Calculated properties

ordered Hf₀.₅Zr₀.₅O₂ [Pc], Hf-site Al neighboring a missing O atom, chemically ordered alloy, most stable configuration at every charge state / DD-r2SCAN (remark: not checked against measurements) / algebraically smallest eigenvalue of P_ij, the elastic dipole tensor, in the -1 charge state with E_F at the valence-band edge (positive if the crystal expands) -14.3 eV / intermediate principal value of the force dipole tensor (elastic dipole, positive for dilation of the crystal) in the -1 charge state, E_F at the valence band top -10.8 eV / most positive principal value of the elastic dipole tensor for charge state -1, Fermi level pinned at the VBM (positive for an expansive defect) -0.2 eV
O-site vacancy near the SiO₂ (nitrided)/SiC (4H, polar faces) interface, defect 4.6 Å deep in amorphous SiO₂ from interface no. 1, nitridated SiO₂ on the Si face of (0001) 4H-SiC, at a site bound to 2 Si / r2SCAN (remark: one site in one model; shallow levels aren't counted) / q (stable for all E_F in the 4H-SiC gap) 0.00 e